CaCoS2O8 (C2/m, #12), under uniaxial strain of -0.5% in the [100] direction
functional: DFT (PBEsol)
largest local magnetic moment (spin contribution): 2.608 μB
E_strain: 0.152 meV/atom
uniaxial stress σ (positive in tension): -0.350 GPa

W2Ni2AgAu (Imma)
functional: r2SCAN meta-GGA
V/N: 14.6 Å3/atom

GaAlPAs (Pmm2, #25)
functional: HLE16
computed electronic band gap: 1.93 eV

MgHg2STe2 (P3m1, #156)
functional: SG4
elastic constant C44: 11.31 GPa
νH: 0.356
longitudinal sound velocity vl (polycrystalline): 3.058 km/s
shear sound speed (polycrystalline): 1.446 km/s
elastic-constant Debye temperature TD: 155.2 K

NaBeSb (P4/nmm, #129)
functional: SevenNet-0 (machine-learned potential)
bulk modulus: 26 GPa

Ti5Ir6Al (Immm, #71)
functional: DFT (PBEsol)
bulk modulus: 249 GPa

Ca4SnGeS6 (C2/m, #12)
functional: SevenNet-l3i5 (machine-learned potential)
lowest zone-center optical phonon frequency (negative if imaginary): -108.6 cm^-1

antiperovskite Sr3SnO (Pm-3m)
functional: HSE06 hybrid DFT
V/N: 27.4 Å3/atom

Ba3Nb2SnO9 (P-3m1, #164), -2% biaxial strain parallel to (10-10)
functional: SevenNet-0 (machine-learned potential)
E_strain: 8.916 meV/atom
mean in-plane normal stress in the tension-positive convention: -5.003 GPa

PtBiSe (Pmn21, #31), sheared by +1.5% between the [001] and [100] axes
functional: DFT (PBEsol)
computed electronic band gap: 0.00 eV
expt.: unstrained PtBiSe (pyrite type): band gap = 0 eV (a metal, no gap)

Mo2CrTiN4 (P-3m1, #164)
functional: TM
V/N: 9.5 Å3/atom

InZrN2 (R-3m)
functional: MACE-MPA-0 (machine-learned potential)
V/N: 13.0 Å3/atom

Y2TaNbO8 (P2, #3)
functional: SevenNet-l3i5 (machine-learned potential)
remark: without LO-TO splitting
highest Γ-point phonon frequency: 780 cm^-1

Cd5NiO6 (P31m, #157)
functional: HSE06 hybrid DFT
remark: doubtful: the run may have ended in a false, metastable or unconverged electronic or spin state
electronic density of states near the Fermi level (within about 0.4 eV): 0.162 states/eV per atom
electron spin polarization in an energy window around EF: -77.42 %
largest local magnetic moment (spin contribution): 1.799 μB

Ag2HgGeS2Se2 (Fmm2, #42)
functional: MACE-MPA-0+D3(BJ) (machine-learned potential)
formation energy: -0.22 eV atom⁻¹

CsHg2GaTe4 (I222, #23), in the unit cell of CsHg2InTe4
functional: r2SCAN meta-GGA
elastic-constant Debye temperature TD: 100.4 K